| formula | space group | case | method | remark | result |
|---|---|---|---|---|---|
| monoclinic HfO2 | P21/c | H_i-F_i pair, net spin 1 μB at charge +1 and 0 μB at charge 0 | HSE06 hybrid DFT | from an extrapolated curve; such values missed their lab check | Franck–Condon energy E_FC in final charge state +1, from the ground-state geometry of initial charge state 0 1.38 eV; Huang–Rhys factor on the q = +1 potential energy surface, starting from the q = 0 structure 42 |
| wurtzite GaN | - | V_Ga-Mn_Ga pair, net spin 2 μB at charge -1 and 3 μB at charge -2 | DD-r²SCAN | the spin is unsure; may be a broken-symmetry spin state; such values missed their lab check | Franck–Condon energy E_FC in final charge state -1, from the ground-state geometry of initial charge state -2 0.60 eV; Huang–Rhys factor on the q = -1 potential energy surface, starting from the q = -2 structure 14; effective vibrational energy ħΩ of the charge -1 state along the -1/-2 configuration coordinate 37 meV; Franck–Condon energy E_FC in final charge state -2, from the ground-state geometry of initial charge state -1 0.66 eV; Huang–Rhys factor on the q = -2 potential energy surface, starting from the q = -1 structure 15; effective vibrational energy ħΩ of the charge -2 state along the -1/-2 configuration coordinate 40 meV |
| indium gallium zinc oxide InGaZnO4 | P2/m | S_O center, with its cations ordered, on the O site with 3 In + 1 Zn neighbours at a mean 2.12 Å, net spin 0 μB at charge +4 and 1 μB at charge +3 | HISS | it has rearranged away from the named sites; one charge is never the lowest (negative U); an unsure charge correction; from an extrapolated curve; such values missed their lab check | Franck–Condon energy E_FC in final charge state +3, from the ground-state geometry of initial charge state +4 2.26 eV; Huang–Rhys factor on the q = +3 potential energy surface, starting from the q = +4 structure 95 |
| 4H-SiC | P63mc | Cl on C's site next to a vacancy of C, on the hexagonal site of C and the hexagonal site of C, net spin 1 μB at charge +2 and 0 μB at charge +1, in a metastable form at charge +2 | DD-r²SCAN | such values missed their lab check | Franck–Condon energy E_FC in final charge state +2, from the ground-state geometry of initial charge state +1 0.52 eV; Huang–Rhys factor on the q = +2 potential energy surface, starting from the q = +1 structure 11; effective vibrational energy ħΩ of the charge +2 state along the +2/+1 configuration coordinate 41 meV; Franck–Condon energy E_FC in final charge state +1, from the ground-state geometry of initial charge state +2 0.56 eV; Huang–Rhys factor on the q = +1 potential energy surface, starting from the q = +2 structure 11; effective vibrational energy ħΩ of the charge +1 state along the +2/+1 configuration coordinate 45 meV |
| wurtzite ZnO | - | N_i center, net spin 0 μB at charge +3 and 1 μB at charge +2 | DD-r²SCAN | the same atoms are lower as another defect; one charge is never the lowest (negative U); such values missed their lab check | Franck–Condon energy E_FC in final charge state +3, from the ground-state geometry of initial charge state +2 1.51 eV; Huang–Rhys factor on the q = +3 potential energy surface, starting from the q = +2 structure 57; effective vibrational energy ħΩ of the charge +3 state along the +3/+2 configuration coordinate 24 meV; Franck–Condon energy E_FC in final charge state +2, from the ground-state geometry of initial charge state +3 1.62 eV; Huang–Rhys factor on the q = +2 potential energy surface, starting from the q = +3 structure 62; effective vibrational energy ħΩ of the charge +2 state along the +3/+2 configuration coordinate 24 meV |
| β-Si3N4 | P63/m | Sn on Si's site, net spin 1 μB at charge -1 and 0 μB at charge -2 | HSE06 hybrid DFT | one charge is never the lowest (negative U); it has rearranged away from the named sites; such values missed their lab check | Franck–Condon energy E_FC in final charge state -1, from the ground-state geometry of initial charge state -2 1.26 eV; Franck–Condon energy E_FC in final charge state -2, from the ground-state geometry of initial charge state -1 2.73 eV |
| wurtzite AlN | P63mc | Zn_Al center, net spin 1 μB at charge 0 and 0 μB at charge -1 | HSE06 hybrid DFT | such values missed their lab check | Franck–Condon energy E_FC in final charge state 0, from the ground-state geometry of initial charge state -1 0.57 eV; Huang–Rhys factor on the q = 0 potential energy surface, starting from the q = -1 structure 12; effective vibrational energy ħΩ of the charge 0 state along the 0/-1 configuration coordinate 36 meV; Franck–Condon energy E_FC in final charge state -1, from the ground-state geometry of initial charge state 0 0.74 eV; Huang–Rhys factor on the q = -1 potential energy surface, starting from the q = 0 structure 14; effective vibrational energy ħΩ of the charge -1 state along the 0/-1 configuration coordinate 45 meV |
| c-Si | - | Cu_i-C_Si pair, net spin 0 μB at charge +1 and 1 μB at charge 0 | HISS | one charge is never the lowest (negative U); the pair isn't bound at some charges; such values missed their lab check | Franck–Condon energy E_FC in final charge state +1, from the ground-state geometry of initial charge state 0 0.03 eV; Huang–Rhys factor on the q = +1 potential energy surface, starting from the q = 0 structure 0.86; effective vibrational energy ħΩ of the charge +1 state along the +1/0 configuration coordinate 35 meV; Franck–Condon energy E_FC in final charge state 0, from the ground-state geometry of initial charge state +1 0.03 eV; Huang–Rhys factor on the q = 0 potential energy surface, starting from the q = +1 structure 0.78; effective vibrational energy ħΩ of the charge 0 state along the +1/0 configuration coordinate 32 meV |
| hafnium zirconium oxide HfZrO4 | Pc | Ga_Hf center, net spin 2 μB at charge +1 and 1 μB at charge 0, in a metastable form at charge 0 | DD-r²SCAN | the same atoms are lower as another defect; from an extrapolated curve; such values missed their lab check | Franck–Condon energy E_FC in final charge state +1, from the ground-state geometry of initial charge state 0 1.28 eV; Huang–Rhys factor on the q = +1 potential energy surface, starting from the q = 0 structure 40 |
| α-Al2O3 | R-3c | Br on O's site, net spin 1 μB at charge 0 and 0 μB at charge -1 | HSE06 hybrid DFT | one charge is never the lowest (negative U); from an extrapolated curve; such values missed their lab check | Franck–Condon energy E_FC in final charge state -1, from the ground-state geometry of initial charge state 0 1.59 eV; Huang–Rhys factor on the q = -1 potential energy surface, starting from the q = 0 structure 23 |
| monoclinic ZrO2 | - | Ru_Zr center, net spin 1 μB at charge -3 and 0 μB at charge -4, in a metastable form at charge -4 | HISS | one charge is never the lowest (negative U); it has rearranged away from the named sites; such values missed their lab check | Franck–Condon energy E_FC in final charge state -3, from the ground-state geometry of initial charge state -4 0.99 eV; Huang–Rhys factor on the q = -3 potential energy surface, starting from the q = -4 structure 33; effective vibrational energy ħΩ of the charge -3 state along the -3/-4 configuration coordinate 24 meV; Franck–Condon energy E_FC in final charge state -4, from the ground-state geometry of initial charge state -3 0.96 eV; Huang–Rhys factor on the q = -4 potential energy surface, starting from the q = -3 structure 29; effective vibrational energy ħΩ of the charge -4 state along the -3/-4 configuration coordinate 26 meV |
| alpha-Ge | - | Os_Ge center, net spin 0 μB at charge 0 and 1 μB at charge -1 | r2SCAN meta-GGA | one charge would lose its carrier to a band; depends on the cell's size; such values missed their lab check | Franck–Condon energy E_FC in final charge state 0, from the ground-state geometry of initial charge state -1 0.01 eV; Huang–Rhys factor on the q = 0 potential energy surface, starting from the q = -1 structure 0.53; effective vibrational energy ħΩ of the charge 0 state along the 0/-1 configuration coordinate 20 meV; Franck–Condon energy E_FC in final charge state -1, from the ground-state geometry of initial charge state 0 0.01 eV; Huang–Rhys factor on the q = -1 potential energy surface, starting from the q = 0 structure 0.49; effective vibrational energy ħΩ of the charge -1 state along the 0/-1 configuration coordinate 19 meV |